DFT results

Q: What does DFT-PBEsol give for InCd12Na [Fm-3c]?
A: The net magnetic moment μ is 0.00 μB/atom.

Q: What does DFT-r2SCAN give for AlRu4Ge3 [P4/mmm]?
A: The net magnetic moment μ is 0.00 μB/atom.

Q: What does r²SCANh give for HfCu4Se4 [R3m]?
A: The net magnetic moment μ is 0.00 μB/atom.

Q: What does r²SCANh give for rhombohedral AlLaO3 [R-3c]?
A: The net magnetic moment μ is 0.00 μB/atom.

Q: What does DFT-r2SCAN give for Ni2B [Fddd]?
A: The net magnetic moment μ is 0.00 μB/atom.

Q: What does DFT-r2SCAN give for W [Pm-3n]?
A: The net magnetic moment μ is 0.00 μB/atom.

Q: What does r²SCAN0 give for Sr3Sc2Si3O12 [Ia-3d]?
A: The net magnetic moment μ is 0.00 μB/atom.

Q: What does HSE06+D3 give for PF3 [P63mc]?
A: The net magnetic moment μ is 0.00 μB/atom.

Q: What does DFT-r2SCAN give for La6Sr21O26 [Fm-3m]?
A: The net magnetic moment μ is 0.00 μB/atom.

Q: What does DFT-PBEsol give for Ca4SrSe3 [I4mm]?
A: The net magnetic moment μ is 0.00 μB/atom.

Task: estimate the DFT-HSE06 result for WHfCu5LiTe8 [Imm2].
Answer: net magnetic moment μ 0.00 μB/atom

Task: estimate the DFT-HSE06 result for GeBr2 [P42/mnm].
Answer: net magnetic moment μ 0.00 μB/atom